- uncovered (110) face of molybdenum, surface Mo atom (bonded to 10 Mo, and to 2 C of the adsorbate; 0.1 Å above the adsorbate-free surface's top heavy atom; one of 2 alike) beside intact adsorbed hexafluoroacetylacetone (enol), adsorption density 0.89 nm⁻²: r²SCAN+rVV10 minimum Mo–Mo bond length 2.63 Å, largest bonded Mo–Mo distance 3.20 Å, closest Mo–C contact distance to the adsorbate 2.16 Å, length of the longest molybdenum–carbon bond to the adsorbed species 2.43 Å